First-principles data

[DFT-PBEsol] NaBiTi2O6 in R3, neutral Na vacancy, 40-atom cell, from the pure elements: E_f = 4.4 eV
[MS-PBEl] Y3PtAuAgIn3 in P3, neutral Pt interstitial, 27-atom cell, from the pure elements (remark: doubtful: it includes the strain energy of another functional's geometry): E_f = 1.2 eV